Calculated properties

Ga5SiTe4 in I4/m by PBEsol -> near-Fermi-level density of states (DOS, window half-width ≈ 0.2 eV) 0.269 states/eV per atom
PtCu in C2/m by PBEsol -> near-Fermi-level density of states (DOS, window half-width ≈ 0.2 eV) 0.617 states/eV per atom, mean magnitude of the group velocity on the Fermi surface 4.120 10⁵ m/s, energy difference ΔE with respect to the Pmmn phase -26.92 meV atom⁻¹